{"formula": "Cr₄V₅W", "sg": "P4/mmm", "xc": "r2SCAN", "magnetic moment per atom [μB/atom]": 0.0}
{"formula": "P₂Sc₆Se₃Sn", "sg": "C2/m", "xc": "r2SCAN", "volume-normalised absorption cross-section of a small spherical particle in water over 400–700 nm [μm²/μm³]": 17, "volume-normalised absorption cross-section of a small spherical particle in water over 700–1350 nm [μm²/μm³]": 9.3}
{"formula": "RbTe₂Ti", "sg": "C2/c", "xc": "r2SCAN+rVV10", "Rb-site Vzz [×10²¹ V/m²]": 0.85, "EFG asymmetry parameter η at the Rb site": 0.42, "magnitude of CQ(Rb) [MHz]": 2.76, "highest NQR transition frequency for Rb [MHz]": 1.42, "Ti-site Vzz [×10²¹ V/m²]": -3.59, "EFG asymmetry parameter η at the Ti site": 0.23}
{"formula": "FeGa₂Ni₉", "sg": "P4/mmm", "xc": "r2SCAN", "Fe 3d PDOS at EF (states/eV/Fe atom)": 0.19, "Ni 3d PDOS at EF (states/eV/Ni atom)": 0.48, "Ga 4s PDOS at EF (states/eV/Ga atom)": 0.068, "Ga 4p PDOS at EF (states/eV/Ga atom)": 0.14}
{"formula": "SSc₂Si", "sg": "Cmcm", "xc": "r2SCAN", "3d-projected electron count per Sc site in the occupied bands": 2.0, "Sc 3d-band center vs. EF (occupied states) [eV]": -2.70, "3p-projected electron count per Si site in the occupied bands": 3.1, "Si 3p-band center vs. EF (occupied states) [eV]": -3.38, "3p-projected electron count per S site in the occupied bands": 4.8, "S 3p-band center vs. EF (occupied states) [eV]": -5.17}
{"formula": "Fe₂GaMn", "sg": "I4/mmm", "xc": "r2SCAN", "⟨q_Bader⟩(Fe) [e]": -0.05, "⟨q_Bader⟩(Mn) [e]": 0.34, "⟨q_Bader⟩(Ga) [e]": -0.25}
{"formula": "Co₃Fe", "sg": "Pmma", "xc": "r2SCAN", "magnetisation μ0M [T]": 2.24, "spin polarization P at the Fermi energy [%]": -65}
{"formula": "As₃Na₃Pd", "sg": "C2/m", "xc": "r2SCAN", "mean atomic volume [Å³ per atom]": 21}